First-principles data

## carbon at a Σ3 (110) twist grain boundary in body-centered cubic molybdenum, interstitial impurity, 2.37 impurity atoms per nm²
PBEsol + Landauer transport results
remark: the same calculation in r2SCAN missed its lab check on pure metals' clean boundaries; may not be converged
excess specific resistance relative to the clean boundary: 0.088 fΩ m²
resistance-area product: 0.829 fΩ m²
average electron reflection coefficient: 49.8 %
Landauer–Büttiker conductance per unit area: 0.6010 ×10¹⁵ S/m²